{"formula": "NiCoSi4", "sg": "P4/mmm, tetragonal", "case": "neutral Si interstitial, 24-atom host supercell", "xc": "DFT (PBE)", "maximum change in position of a host atom [Å]": 0.197}
{"formula": "orthorhombic PtSi", "case": "neutral Si-site vacancy, 32-atom simulation cell, Si-rich chemical potentials", "xc": "r2SCAN meta-GGA", "defect formation energy [eV]": 0.5}